First-principles data

Compound; Symmetry; System; Functional; Result
cubic Ga₇AlSb₈; F-43m; Al–Ga exchange defect, charge: 0; r2SCAN+rVV10; energy to exchange two nearby atoms -0.01 eV
Sr2CuSi; R3m; -; r2SCAN+rVV10; "layer thickness between outermost nuclei 3.92 Å; layer strain when freed 1.9 %; layer spacing in the crystal 8.15 Å; shortest contact between layers 4.68 Å"